PET-OMat-S (machine-learned potential) gives La3GdIn4 (P4/mmm) a bulk modulus B of 48 GPa.
HSE predicts that CdKPS4 (I-4) has an enthalpy of formation of -0.69 eV atom⁻¹.